Crystal & System & Functional & Remark & Core-level Al 2p3/2 binding energy (from the vacuum level of the adsorbate-free surface, calibrated to one measured line) [eV] \\
\hline
Al$_2$O$_3$ (amorphous, 7.2 surface OH per nm²) & surface Al atom (bonded to 5 O, and to N of the adsorbate; 1.8 Å below the adsorbate-free surface's top heavy atom) beside intact adsorbed HNEt2, surface coverage 0.90 nm⁻² & r2SCAN ΔSCF on r2SCAN+rVV10 geometries & one small patch, and a learned potential made the glass; the surface is metastable, as it has a lower form; its calibration, in a metal, may not carry over & 79.78 \\